Simulation summary

DFT-r2SCAN gives Sn on Zn's site near the interface of amorphous Al2O3 on ZnO(11-20) (2.3 Å into the ZnO from interface 1) (remark: one site in one model; shallow levels aren't counted) a defect charge q stable over the whole ZnO bandgap of 2 e.